Computed values

- LiCuF3 (Cc): r²SCAN shifted to the HSE06 gap direct absorption edge (α = 1 μm⁻¹) 4.72 eV, calculated optical absorption onset relative to E_g 0.03 eV, direct absorption edge (α = 10 μm⁻¹) 4.72 eV, α_dir(589 nm) 0.00 per μm, theoretical maximum power conversion efficiency of a 0.5 μm thick solar cell from direct absorption 0.0 %
- Mg2Rh5Ge (Pbam, #55): r2SCAN DOS(E_F) 0.72 per eV per atom
- BaTi(AsO4)2 (C2/m): r2SCAN elastic constant C46 -11.6 GPa
- Ga2Sn (I4/mmm, #139): r2SCAN mean Bader atomic volume of gallium 19.3 Å³, mean Bader atomic volume of tin 24.9 Å³
- Ba2SrSnSe4 (P2/m): r²SCAN+rVV10 elastic constant C44 36.0 GPa, elastic constant C55 36.4 GPa, elastic constant C66 26.1 GPa, elastic constant C15 -13.9 GPa, elastic constant C25 13.9 GPa, elastic constant C35 0.8 GPa
- potassium silver trifluoride (Pnma, #62): r2SCAN density-of-states mass of conduction electrons 5.2 m_e, 300 K effective density of conduction-band states N_C 3e+20 cm⁻³, energy offset of the next same-spin conduction band 0.00 eV, hole effective mass m_p* 1.4 m_e, density of states effective mass of holes 2.5 m_e, N_v at 300 K 9.8e+19 cm⁻³
- CsKPdH2 (I4mm, #107): r2SCAN n(Cs 5p) per atom summed over filled states 6.0, normalized first moment of the occupied Cs 5p projected density of states about the VBM -9.18 eV, n(K 3p) per atom summed over filled states 6.0, normalized first moment of the occupied K 3p projected density of states about the VBM -14.71 eV, n(Pd 4d) per atom summed over filled states 9.6, normalized first moment of the occupied Pd 4d projected density of states about the VBM -1.10 eV
- Hg2AsF6 (C2/m): r²SCAN+rVV10 plasma energy ħω_p 3.45 eV, r.m.s. Fermi speed 12.7 ×10⁵ m/s, resistivity–mean free path product (ρλ) 52.4 ×10⁻¹⁶ Ω m², smallest principal plasma frequency 0.21 eV, highest plasma frequency ω_p in any direction 5.96 eV, ρλ product along the best axis 17.5 ×10⁻¹⁶ Ω m²
- InPaV2O8 (I-4): r2SCAN first-neighbor distance r(V–O) 1.80 Å, first-neighbor distance r(In–O) 2.22 Å, first-neighbor distance r(Pa–O) 2.22 Å
- CsZnH3 (P2_1/c, #14): r2SCAN n(Cs 5p) per atom summed over filled states 6.0, normalized first moment of the occupied Cs 5p projected density of states about the VBM -7.38 eV, n(Zn 3d) per atom summed over filled states 10, normalized first moment of the occupied Zn 3d projected density of states about the VBM -5.08 eV, n(H 1s) per atom summed over filled states 1.6, normalized first moment of the occupied H 1s projected density of states about the VBM -1.58 eV
- K2CuSbCl6 (P1): r²SCAN+rVV10 shifted to the HSE06 gap static index of refraction (electronic only) 1.93, optical dielectric constant 3.73, refractive index n (λ = 589 nm) 2.04, zero-frequency electronic birefringence Δn(0) 0.142, birefringence (λ = 589 nm) 0.224, Abbe value 9.6
- Cr2MnCo5 (I4/mmm, #139): r2SCAN shortest Co–Co distance 2.47 Å, shortest Cr–Cr distance 2.47 Å, first-neighbor distance r(Mn–Co) 2.47 Å